DFT results

HSE gives Pt incorporated on the Al sublattice in C54 RuAl2 (1 in 16) a computed energy separation between the highest filled and lowest empty states of 0.000 eV.

r²SCAN gives Ti3Ta2NbRu6 in P4mm a DOS within ~0.4 eV of E_F of 0.976 states/eV per atom.

MEAM (force field) gives Mn3Co in I4/mmm a shear modulus (VRH average) of 46.37 GPa, a VRH Young's modulus of 126.5 GPa, a second-order elastic constant C11 of 190.9 GPa, a second-order elastic constant C12 of 138.9 GPa, a second-order elastic constant C13 of 135.9 GPa and a second-order elastic constant C33 of 193.4 GPa.

HSE gives a (100)-oriented surface of HfAgGe2 in #129 (5.8 Å film) an E_vac − E_F of 4.38 eV.